Calculated properties

- U3ReO12 (Im-3m): PBEsol+U (remark: doubtful: it includes the strain energy of another functional's geometry) energy of mixing ΔE_mix (reference states: UO3 and ReO3, both in space group Pm-3m) 89.77 meV atom⁻¹